DFT results

BrCrTe (space group P3m1); r2SCAN+rVV10; mean Cr Bader volume 11.7 Å³; mean Te Bader volume 36.3 Å³; mean Br Bader volume 31.7 Å³
Al₂Au₃Sr (space group Pnma); r²SCAN; mean Sr Bader volume 20.0 Å³; mean Au Bader volume 30.2 Å³; mean Al Bader volume 7.5 Å³
C8H10Br2N6Zn (space group P-1); r2SCAN+rVV10; mean Zn Bader volume 12.1 Å³; mean C Bader volume 8.8 Å³; mean N Bader volume 15.3 Å³; mean H Bader volume 5.2 Å³; mean Br Bader volume 41.3 Å³
Cs2Se2 (space group Pbam); r2SCAN+rVV10; mean Cs Bader volume 35.6 Å³; mean Se Bader volume 38.5 Å³
Bi₂Hf₆V (space group P-62m); r²SCAN; mean Hf Bader volume 19.1 Å³; mean V Bader volume 20.1 Å³; mean Bi Bader volume 32.0 Å³
CaCdLi₂Sb₂ (space group Pmc2₁); r²SCAN; mean Li Bader volume 4.4 Å³; mean Ca Bader volume 15.2 Å³; mean Cd Bader volume 25.1 Å³; mean Sb Bader volume 49.6 Å³
BiF₅N₂ (space group Immm); r2SCAN+rVV10; mean Bi Bader volume 11.9 Å³; mean N Bader volume 16.7 Å³; mean F Bader volume 16.4 Å³
HfRu₅Sc₄ (space group P4/mmm); r²SCAN; mean Sc Bader volume 10.0 Å³; mean Hf Bader volume 12.7 Å³; mean Ru Bader volume 22.2 Å³
AgCdF₄Na (space group Imma); r²SCAN; mean Na Bader volume 7.9 Å³; mean Ag Bader volume 24.0 Å³; mean Cd Bader volume 14.7 Å³; mean F Bader volume 15.8 Å³
Al₇Y₃Zn₄ (space group C2/m); r²SCAN; mean Y Bader volume 16.2 Å³; mean Zn Bader volume 23.6 Å³; mean Al Bader volume 16.2 Å³
Sc2CuSn6 (space group Cmmm); r²SCAN; mean Sc Bader volume 13.2 Å³; mean Cu Bader volume 15.1 Å³; mean Sn Bader volume 27.5 Å³
C₁₃H₁₃BrO₄S (space group P-1); r2SCAN+rVV10; mean C Bader volume 9.4 Å³; mean H Bader volume 6.5 Å³; mean O Bader volume 16.0 Å³; mean S Bader volume 16.5 Å³; mean Br Bader volume 36.4 Å³
Te₄W₃ (space group R-3); r2SCAN+rVV10; mean W Bader volume 15.8 Å³; mean Te Bader volume 33.1 Å³
NdMgPt (space group P-62m); r²SCAN; mean Nd Bader volume 21.2 Å³; mean Mg Bader volume 7.7 Å³; mean Pt Bader volume 38.9 Å³
Mg5Rh2Pd (space group Pbam); r²SCAN; mean Mg Bader volume 6.0 Å³; mean Rh Bader volume 34.8 Å³; mean Pd Bader volume 30.4 Å³
LaN₄Pu₂ (space group Cmc2₁); r²SCAN; mean La Bader volume 18.8 Å³; mean Pu Bader volume 16.5 Å³; mean N Bader volume 14.0 Å³